barium holmium oxide (Ba3Ho4O9) (R32) by r2SCAN -> ΔH_f -3.51 eV per atom
LiLa2Se3 (P-3m1) by r²SCAN+rVV10 -> ΔH_f -2.05 eV per atom